DFT-r2SCAN run on orthorhombic Ta3Zr [Cmmm] finished: volume = 19.1 Å³/atom
DFT-r2SCAN run on NdFe4B4 [P42/n] finished: volume = 10.9 Å³/atom